First-principles data

Ga$_3$PO$_7$ in No. 160, with the lattice vectors of Al$_3$PO$_7$; DFT-HSE06; calculated E$_{gap}$: 6.33 eV
Mo$_4$Al$_3$ in No. 139; HSE12s; electronic density of states near the Fermi level (within about 0.2 eV): 0.486 states/eV per atom
Ba$_2$SnBi in No. 123; r²SCAN+SOC; electronic density of states near the Fermi level (within about 0.4 eV): 0.510 states/eV per atom
VWPd2 in Cmmm; DFT-PBEsol; compression modulus: 252 GPa